Calculated properties

## Mo2CrRhN in P4/mmm
DFT-LDA results
N(E) within ~0.2 eV of E_F: 1.022 states/eV per atom
degree of spin polarisation around E_F: -2.58 %
maximum spin magnetic moment on a single atom: 0.575 Bohr magnetons

## Ru2CoPt4Cu in P4/mmm
optB88-vdW results
N(E) within ~0.2 eV of E_F: 1.199 states/eV per atom
degree of spin polarisation around E_F: -11.87 %
maximum spin magnetic moment on a single atom: 1.840 Bohr magnetons

## YAgSi in P6_3/mmc
OFR2 results
N(E) within ~0.2 eV of E_F: 0.356 states/eV per atom

## Nb3MoC4 in R-3m
HSE03 results
N(E) within ~0.2 eV of E_F: 0.327 states/eV per atom

## Ti2TaW6 in C2/m
DFT (PBEsol) results
N(E) within ~0.2 eV of E_F: 0.812 states/eV per atom
G_H: 90.38 GPa
Young's modulus (Voigt–Reuss–Hill average): 242.6 GPa
Poisson's ratio ν_H in the Hill approximation: 0.342
longitudinal acoustic velocity (polycrystalline average): 4.829 km s⁻¹
polycrystalline transverse sound velocity: 2.367 km s⁻¹

## Al5PtNi2 in I4/mmm
DFT (PBEsol) results
N(E) within ~0.2 eV of E_F: 0.262 states/eV per atom
G_H: 64.02 GPa
Young's modulus (Voigt–Reuss–Hill average): 168.8 GPa
second-order elastic constant C11: 241.9 GPa
second-order elastic constant C12: 99.76 GPa
second-order elastic constant C13: 130.0 GPa

## Ti2TaC in P6_3/mmc
MGGAC results
N(E) within ~0.2 eV of E_F: 0.820 states/eV per atom

## ZrRuOsAl in F-43m
TM results
N(E) within ~0.2 eV of E_F: 0.856 states/eV per atom
average Fermi velocity: 3.709 10⁵ m/s

## NbMoTe4 in R3m, at 1.5 GPa
r2SCAN+rVV10 results
N(E) within ~0.2 eV of E_F: 0.474 states/eV per atom

## Co2IrNi3Ga2 in P-4m2, +0.75% biaxial strain parallel to (001)
AM05 results
N(E) within ~0.2 eV of E_F: 0.980 states/eV per atom
degree of spin polarisation around E_F: -54.70 %
maximum spin magnetic moment on a single atom: 1.499 Bohr magnetons

## LaPdPtGe2 in I-4m2, on the lattice of CaPdPtGe2
HSE12 results
N(E) within ~0.2 eV of E_F: 0.379 states/eV per atom

## La4Au3Ge in Pmm2
r2SCAN meta-GGA results
N(E) within ~0.2 eV of E_F: 0.849 states/eV per atom
G_H: 18.46 GPa
Young's modulus (Voigt–Reuss–Hill average): 50.72 GPa
Poisson's ratio ν_H in the Hill approximation: 0.374
longitudinal acoustic velocity (polycrystalline average): 3.174 km s⁻¹
polycrystalline transverse sound velocity: 1.425 km s⁻¹

## Gd4BiSbS4 in P4/mmm
DFT (PBEsol) results
N(E) within ~0.2 eV of E_F: 0.562 states/eV per atom
degree of spin polarisation around E_F: 0.34 %
maximum spin magnetic moment on a single atom: 6.906 Bohr magnetons

## Y4As3Bi in Cmmm, at the lattice parameters of Y4Sb3Bi
optB86b-vdW results
N(E) within ~0.2 eV of E_F: 0.114 states/eV per atom

## NbZnCd2In3 in C2/m
r2SCAN meta-GGA results
N(E) within ~0.2 eV of E_F: 0.251 states/eV per atom

## Sn4C2AsSe in P-6m2
vdW-DF3-opt1 results
N(E) within ~0.2 eV of E_F: 0.239 states/eV per atom

## La2Zn5Al3 in P-4m2, at 3 GPa
HSE06 hybrid DFT results
remark: doubtful
N(E) within ~0.2 eV of E_F: 0.314 states/eV per atom

## Co3Si in P63/mmc, -1.5% uniaxial strain along [1-100]
r2SCAN+rVV10 results
N(E) within ~0.2 eV of E_F: 0.890 states/eV per atom
strain-induced change in total energy: 2.935 meV atom⁻¹
tension-positive uniaxial stress: -6.278 GPa

## TaNi7 in Fm-3m, -1.5% axial strain in the [110] direction
r2SCAN-L results
N(E) within ~0.2 eV of E_F: 1.059 states/eV per atom

## α-MoB
optB88-vdW results
N(E) within ~0.2 eV of E_F: 0.336 states/eV per atom

## Co5Ga3 in Cmmm
BLYP results
N(E) within ~0.2 eV of E_F: 1.079 states/eV per atom
degree of spin polarisation around E_F: -41.35 %
maximum spin magnetic moment on a single atom: 1.649 Bohr magnetons

## LaSb in P4/mmm
vdW-DF results
remark: doubtful
N(E) within ~0.2 eV of E_F: 0.448 states/eV per atom
average Fermi velocity: 3.545 10⁵ m/s

## V4AlB5 in Amm2, at 4.5 GPa
OFR2 results
N(E) within ~0.2 eV of E_F: 0.459 states/eV per atom

## Ir4Mg3Si in I4/mmm
r2SCAN+SOC results
N(E) within ~0.2 eV of E_F: 0.341 states/eV per atom